Simulation summary

According to r²SCAN+rVV10, substitutional titanium on the indium site (Ti_In) in indium gallium aluminum oxide InGaAl2O6 [R-3, rhombohedral] (substituted fraction x = 1/4) has a M_tot per cell of 1 Bohr magnetons and a maximum spin magnetic moment on a single atom of 0.779 Bohr magnetons. At the PBEsol level, a neutral platinum vacancy (V_Pt) in Hf-Fe-Pt compound HfFe4Pt [F-43m, cubic] (24 atoms per supercell) (remark: doubtful) shows a M_tot per cell of 29.25 Bohr magnetons. At the WC level, a neutral Bi vacancy (site 1 of 2) in Bi2InFeO6 [R3] (30-atom cell) shows a M_tot per cell of 12 Bohr magnetons and a maximum spin magnetic moment on a single atom of 3.856 Bohr magnetons. At the LDA+U level, Cu substituting for Ti in geikielite (MgTiO3) [R-3] (25% Cu) shows a M_tot per cell of 1 Bohr magnetons and a maximum spin magnetic moment on a single atom of 0.640 Bohr magnetons. According to r2SCAN, substitutional nitrogen on the oxygen site (N_O) (3-fold site) in scandium indium aluminum oxide ScIn2AlO6 [C2/m, monoclinic] (substituted fraction x = 1/24) has a M_tot per cell of 1 Bohr magnetons and a maximum spin magnetic moment on a single atom of 0.720 Bohr magnetons. According to r²SCAN+rVV10, neutral magnesium on the chlorine site (Mg_Cl) (next to 2 Mg and 1 Mn) in a sheet of magnesium manganese chloride Mg2MnCl6 (27 atoms per supercell) has a M_tot per cell of 16 Bohr magnetons and a maximum spin magnetic moment on a single atom of 4.641 Bohr magnetons. At the r2SCAN level, a neutral P vacancy in CaP2O4H4 [C2/c] (44-atom cell) shows a M_tot per cell of 1 Bohr magnetons and a maximum spin magnetic moment on a single atom of 0.139 Bohr magnetons. At the HSE06+SOC level, a neutral Si-on-Bi antisite in a sheet of SiBiTe3 (30-atom cell) (remark: doubtful) shows a M_tot per cell of 0.939 Bohr magnetons. According to HSE12, substitutional bismuth on the calcium site (Bi_Ca) in orthorhombic CaVO3 [Pnma, orthorhombic] (substituted fraction x = 1/8) (remark: doubtful: the cells may be in different spin or electronic states, so their differences needn't come from the stated change) has a M_tot per cell of 9 Bohr magnetons. According to PBEsol, substitutional lead on the scandium site (Pb_Sc) (site 1 of 3) in ordered Sc0.5In0.5N [P3m1, trigonal] (substituted fraction x = 1/9) (remark: doubtful: the moment doesn't fit the electron count, so bands are partly filled on this k-mesh) has a M_tot per cell of 0.875 Bohr magnetons and a maximum spin magnetic moment on a single atom of 0.137 Bohr magnetons. At the BEEF-vdW level, a neutral Na interstitial in NaN3 [R-3m] (32-atom cell) (remark: doubtful: the moment doesn't fit the electron count, so bands are partly filled on this k-mesh) shows a M_tot per cell of 0.875 Bohr magnetons and a maximum spin magnetic moment on a single atom of 0.081 Bohr magnetons. According to r²SCAN+D3(BJ), a neutral iodine vacancy (V_I) in ZrCl2I2 [P2/c, monoclinic] (30 atoms per supercell) has a M_tot per cell of 1 Bohr magnetons and a maximum spin magnetic moment on a single atom of 0.334 Bohr magnetons. According to LDA, Ge substituting for Bi in a sheet of SrBiSe2F (1 in 4) (remark: doubtful) has a M_tot per cell of 0.000 Bohr magnetons and a maximum spin magnetic moment on a single atom of 0.000 Bohr magnetons. According to r2SCAN, a neutral potassium vacancy (V_K) in rubidium potassium silver phosphide Rb3KAg2P2 [Pm, monoclinic] (32 atoms per supercell) has a M_tot per cell of 1 Bohr magnetons and a maximum spin magnetic moment on a single atom of 0.099 Bohr magnetons. At the r²SCAN+rVV10 level, a neutral interstitial lithium atom (Li_i) in Sc2CrSbO8 [Cmmm, orthorhombic] (24 atoms per supercell) shows a M_tot per cell of 3 Bohr magnetons and a maximum spin magnetic moment on a single atom of 1.423 Bohr magnetons. According to PBEsol, a neutral Mn vacancy (site 2 of 2) in Mn2FeTaO6 [R3] (40-atom cell) has a M_tot per cell of 23 Bohr magnetons and a maximum spin magnetic moment on a single atom of 4.030 Bohr magnetons.